DFT results

Ge, S–vacancy pair (S_Ge–Vac_Ge), at the measured lattice, charge +1, spin 1/2, about Cs symmetry, nucleus: S with 3 Ge at 2.41 Å, part of the defect, 3.95 Å from the atom with the most spin by r2SCAN on HSE06 geometries (remark: probably depends on the cell's size; sensitive to the k-mesh) → quadrupole coupling eQVzz/h of ³³S 21.5 MHz, net spin on the atom (in its Voronoi cell) 0.005 electrons
ZnO, defect pair of S incorporated on the O sublattice and an O vacancy defect (S_O–Vac_O), charge +1, spin 1/2, about Cs symmetry, nucleus: S with 4 Zn at 2.24 to 2.30 Å, part of the defect, 2.24 Å from the atom with the most spin by PBEsol on HSE06 geometries (remark: this charge is never the stable one) → quadrupole coupling eQVzz/h of ³³S -5.99 MHz, net spin on the atom (in its Voronoi cell) 0.045 electrons